With DFT (PBE), we obtain for C15 CaPd$_2$ (remark: without LO-TO splitting) a maximum zone-center phonon frequency (no LO-TO splitting) of 250 1/cm.
With PBE+U, we obtain for tetragonal BaCaTi2O6 [P4/mmm] (fixed BaCaHf2O6 cell) a calculated E$_g$ (direct) of 1.961 eV.
Calculations on tetragonal BaO$_6$PbSn$_2$ [P4/mmm, #123] with DFT (PBEsol) yield a cell volume per atom of 13.8 Å^3/atom.
With MACE-MPA-0 (machine-learned potential), we obtain for tetragonal BFe [I4$_1$/amd, #141] a ΔH$_f$ of -0.38 eV/atom. As measured, BFe (Pnma) has a formation enthalpy of -71.1 kJ/mol, or -0.368 eV/atom (298 K).
With PBE+D3(BJ), we obtain for PbSiCl6 [C2] (-2.4% uniaxial strain along [100]) a CBM effective mass of 1.52 m_e.
Calculations on AgCo3 [Pmmm] with r2SCAN meta-GGA yield a density of electronic states g(E) within roughly 0.2 eV on either side of the Fermi level of 0.894 states/eV per atom, a ⟨v$_F$⟩ of 3.457 10⁵ m/s, a spin polarization ratio near the Fermi energy of -69.02 % and a largest atomic spin magnetic moment of 1.933 Bohr magnetons.
Calculations on orthorhombic PtSn$_4$ [Ccce, #68] (biaxially strained by +1.5% in the (001) plane, cell otherwise fixed) with MACE-MPA-0 (machine-learned potential) yield an E(ε) − E(0) of 4.556 meV atom⁻¹ and an average in-plane normal stress (+ tensile, − compressive) of 1.873 GPa.
Calculations on TiNbGe4 [F222] with r2SCAN meta-GGA yield a density of electronic states g(E) within roughly 0.2 eV on either side of the Fermi level of 0.323 states/eV per atom.